Calculated properties

optB88-vdW on rev-vdW-DF2 geometries gives an ordered monolayer of the alkyne C8H6 (R-C≡CH → RCC* + ½ H2, R = phenyl) on clean TiN(100) surface (3.74 molecules per square nanometre, with 1 in the computational cell) (remark: not checked against measurements; noisy by about 0.05 eV) a work function of the uncoated surface of 3.20 eV. optB88-vdW on rev-vdW-DF2 geometries gives an ordered monolayer of the phosphonic acid C18H39O3P (R-PO(OH)2 → RPO3* + H2, R = octadecyl) on bare Al(111) (4.84 molecules per nm², 1 per cell) (remark: not checked against measurements; noisy by about 0.05 eV) a work function of the uncoated surface of 4.26 eV. BEEF-vdW on rev-vdW-DF2 geometries gives an ordered monolayer of the thiol C4H10S (R-SH → RS* + ½ H2, R = butyl) on bare Ti(0001) (5.39 molecules per nm², 2 per cell) (remark: not checked against measurements; r2SCAN+rVV10's magnetism here may be an artefact) a work function of the uncoated surface of 4.53 eV. BEEF-vdW on rev-vdW-DF2 geometries predicts that an ordered monolayer of the carboxylic acid C7H6O2 (R-COOH → RCOO* + ½ H2, R = phenyl) on clean Nb(110) (5.21 molecules per square nanometre, with 2 in the computational cell) (remark: not checked against measurements) has a work function of the uncoated surface of 4.68 eV. rev-vdW-DF2 predicts that an ordered monolayer of the sulfonic acid C6H6O3S (R-SO3H → RSO3* + ½ H2, R = phenyl) on bare Pt(111) (3.75 molecules per nm², 1 per cell) (remark: not checked against measurements) has a work function of the uncoated surface of 5.98 eV. BEEF-vdW on rev-vdW-DF2 geometries predicts that an ordered monolayer of the carboxylic acid C7H5F9O2 (R-COOH → RCOO* + ½ H2, R = 1H,1H,2H,2H-perfluorohexyl) on clean Ta(110) (3.26 molecules per square nanometre, with 1 in the computational cell) (remark: not checked against measurements) has a work function of the uncoated surface of 5.00 eV. optB88-vdW on rev-vdW-DF2 geometries predicts that an ordered monolayer of the phosphonic acid C18H39O3P (R-PO(OH)2 → RPO3H* + ½ H2, R = octadecyl) on pristine Ta-terminated θ-TaN (0001) surface (4.48 molecules per square nanometre, with 1 in the computational cell) (remark: not checked against measurements; noisy by about 0.05 eV) has a work function of the uncoated surface of 5.27 eV. r²SCAN+rVV10 on rev-vdW-DF2 geometries gives an ordered monolayer of the amine C18H39N (R-NH2 → RNH2*, R = octadecyl) on bare CoSi2(111), ending in a Si-Co-Si trilayer (4.1 molecules per square nanometre, with 2 in the computational cell) (remark: not checked against measurements) a work function of the uncoated surface of 5.34 eV. optB88-vdW on rev-vdW-DF2 geometries predicts that an ordered monolayer of the alkyne C10H18 (R-C≡CH → RCC* + ½ H2, R = octyl) on clean Ni(111) (5.5 molecules per square nanometre, with 2 in the computational cell) (remark: not checked against measurements; noisy by about 0.05 eV) has a work function of the uncoated surface of 5.39 eV. optB88-vdW on rev-vdW-DF2 geometries gives an ordered monolayer of the sulfonic acid C6H6O3S (R-SO3H → RSO3* + ½ H2, R = phenyl) on clean Ag(111) (3.47 molecules per square nanometre, with 1 in the computational cell) (remark: not checked against measurements; noisy by about 0.05 eV) a work function of the uncoated surface of 4.77 eV. rev-vdW-DF2 predicts that an ordered monolayer of the carboxylic acid C8H8O2 (R-COOH → RCOO* + ½ H2, R = benzyl) on clean Ir(111) (4.49 molecules per square nanometre, with 2 in the computational cell) (remark: not checked against measurements) has a work function of the uncoated surface of 5.79 eV. optB88-vdW on rev-vdW-DF2 geometries gives an ordered monolayer of the amine C12H27N (R-NH2 → RNH2*, R = dodecyl) on clean NiAl(110) surface (4.33 molecules per square nanometre, with 1 in the computational cell) (remark: not checked against measurements; noisy by about 0.05 eV) a work function of the uncoated surface of 4.92 eV. r²SCAN+rVV10 on rev-vdW-DF2 geometries predicts that an ordered monolayer of the carboxylic acid C7H6O2 (R-COOH → RCOO* + H*, R = phenyl, H* on a surface anion) on clean RuO<sub>2</sub>(110) surface (2.55 molecules per square nanometre, with 1 in the computational cell) (remark: not checked against measurements; r2SCAN+rVV10's magnetism here may be an artefact) has a work function of the uncoated surface of 5.61 eV. rev-vdW-DF2 predicts that an ordered monolayer of the carboxylic acid C13H26O2 (R-COOH → RCOO* + ½ H2, R = dodecyl) on bare WC(0001), ending in W (5.47 molecules per square nanometre, with 2 in the computational cell) (remark: not checked against measurements) has a work function of the uncoated surface of 5.15 eV. r²SCAN+rVV10 on rev-vdW-DF2 geometries predicts that an ordered monolayer of the carboxylic acid C12H25NO2 (R-COOH → RCOO* + ½ H2, R = 11-aminoundecyl) on clean W(110) (4.72 molecules per square nanometre, with 1 in the computational cell) (remark: not checked against measurements) has a work function of the uncoated surface of 5.02 eV. rev-vdW-DF2 gives an ordered monolayer of the amine C4H11N (R-NH2 → RNH2*, R = butyl) on clean Cu(110) (3.72 molecules per square nanometre, with 1 in the computational cell) (remark: not checked against measurements) a work function of the uncoated surface of 4.74 eV. optB88-vdW on rev-vdW-DF2 geometries predicts that an ordered monolayer of the thiol C8H18S (R-SH → RS* + ½ H2, R = octyl) on clean RuAl(110) surface (3.99 molecules per square nanometre, with 1 in the computational cell) (remark: not checked against measurements; r2SCAN+rVV10's magnetism here may be an artefact; noisy by about 0.05 eV) has a work function of the uncoated surface of 4.92 eV. optB88-vdW on rev-vdW-DF2 geometries gives an ordered monolayer of the phosphonic acid C12H24F3O3P (R-PO(OH)2 → RPO3H* + ½ H2, R = 12,12,12-trifluorododecyl) on bare Co(0001) (3.81 molecules per nm², 1 per cell) (remark: not checked against measurements; noisy by about 0.05 eV) a work function of the uncoated surface of 5.23 eV. rev-vdW-DF2 predicts that an ordered monolayer of the thiol C6H5F9S (R-SH → RS* + ½ H2, R = 1H,1H,2H,2H-perfluorohexyl) on bare Au(111) (2.75 molecules per nm², 1 per cell) (remark: not checked against measurements; without the herringbone reconstruction) has a work function of the uncoated surface of 5.48 eV. optB88-vdW on rev-vdW-DF2 geometries gives an ordered monolayer of the carboxylic acid C13H23F3O2 (R-COOH → RCOO* + ½ H2, R = 12,12,12-trifluorododecyl) on clean Rh(111) (4.6 molecules per square nanometre, with 2 in the computational cell) (remark: not checked against measurements; noisy by about 0.05 eV) a work function of the uncoated surface of 5.47 eV.